β-SnF2
functional: DFT-PBE
formation energy: -2.26 eV per atom
observed: SnF2 (C2/c): formation enthalpy = -648.5 kJ/mol (298.15 K)

monoclinic SnSi2O6 (C2)
functional: MACE-MPA-0 (machine-learned potential)
formation energy: -2.47 eV per atom

HfTiGe2 (Amm2)
functional: DFT-PBE
remark: doubtful: it includes the strain energy of another functional's geometry
formation energy: -0.44 eV per atom

tetragonal AlScAs2 (P4/mmm)
functional: DFT-PBEsol
formation energy: -0.74 eV per atom